Zn₂AuNi₃ in No. 123 by r2SCAN -> density of states at the Fermi level 0.40 per eV per atom
AmCrS₃ in No. 62 by r2SCAN -> density of states at the Fermi level 0.78 per eV per atom
Zr₄SiTe₅ in No. 12 by r2SCAN+rVV10 -> density of states at the Fermi level 0.42 per eV per atom
La3Ni8Ag in R3m by r2SCAN -> density of states at the Fermi level 0.55 per eV per atom